{"compound": "H2InCl5", "space_group": "P1", "method": "GAM", "calculated min. direct gap [eV]": 3.747}
{"compound": "InBiSb2O8", "space_group": "I-4", "method": "hybrid DFT (HSE06)", "calculated min. direct gap [eV]": 3.627, "directionally averaged hole effective mass (harmonic mean) [mₑ]": 1.707}
{"compound": "orthorhombic perovskite bismuth indate", "space_group": "Pna2_1", "system": "uniaxially strained by +0.8% along [010]", "method": "hybrid DFT (HSE06)", "calculated min. direct gap [eV]": 4.265}
{"compound": "MgZnHg4S6", "space_group": "Cm", "method": "hybrid DFT (HSE06)", "calculated min. direct gap [eV]": 1.349}